Computed values

| crystal | space group | case | functional | remark | result |
|---|---|---|---|---|---|
| tin disulfide | P-3m1 | 1T, tension along [10-10], other stresses relaxed | r2SCAN+rVV10 | past the first instability in r2SCAN+rVV10 | lateral strain normal to both the tensile axis and [-12-10] at 15% elongation -5.9 %; lateral strain normal to both the tensile axis and [-12-10] at 17.5% elongation -6.8 %; lateral strain normal to both the tensile axis and [-12-10] at 18.8% elongation -7.3 %; lateral strain normal to both the tensile axis and [-12-10] at 20% elongation -7.3 % |
| ferroelectric orthorhombic hafnia | - | Al incorporated on the Hf sublattice next to Al incorporated on the Hf sublattice, charge -1, spin 1/2, about C1 symmetry, nucleus: O with 1 Al at 1.87 Å and 2 Hf at 2.15 to 2.26 Å, 2.85 Å from the atom with the most spin | DFT-HSE06 | this charge is never the stable one; the electron may be partly the host's own | p-projected spin magnetization within the atom's PAW sphere 0.027 electrons |